DFT results

When tetragonal Li<sub>2</sub>EuBO<sub>4</sub> (#121) is calculated with r²SCAN, the atomic volume is 9.2 Å^3/atom.
We ran r²SCAN on monoclinic Cs<sub>2</sub>PaF<sub>7</sub> (#15) and found that its net magnetization is 0.00 μB/atom.